a-InGaZnO4 (low density, 5.53 g/cc), O atom (bonded to 2 Ga and 1 Zn; to 1 In, 2 Ga and 1 Zn without the defect; 3.92 Å from the defect) at an O vacancy with one H 2.7 Å away (charge -1; as H on metal; the missing O was bonded to 2 In and 1 Zn; the metals nearest to the vacant site are Zn at 1.7 Å, In at 1.7 Å, In at 2.3 Å, Zn at 3.2 Å and In at 3.3 Å) / r2SCAN (remark: not checked against measurements; a learned potential made the glass; metals trap two of the electrons, and in HSE06 such forms are almost never as stable as charge +1; without the cell's charged background, about 0.2 eV higher per unit of positive charge; with the core hole its sign may differ) / initial-state O 1s core-level binding energy shift relative to the O average in the defect-free film 0.54 eV / initial-state ΔBE(O 1s) vs. the same atom without the defect -0.11 eV
(101) face of alpha-cristobalite SiO2 carrying 4.9 hydroxyls per square nanometre as single silanols, C atom (in C3H10NOSi; bonded to 3 H and N; one of 2 alike) of the adsorbed product of the step O-SiMe2(NMe2)* + H2O → O-SiMe(NMe2)(OH)* + CH4 (earlier: SiMe2(NMe2)2 binds at O-H and loses NMe2 as HNMe2), θ = 0.61 nm⁻² / HSE06 ΔSCF on r2SCAN+rVV10 geometries (remark: not checked against measurements; the product may have lower forms) / carbon 1s core-level shift (CLS) vs. the C atom with 3 H and one N as nearest neighbours in the free SiMe2(NMe2)2 molecule 0.03 eV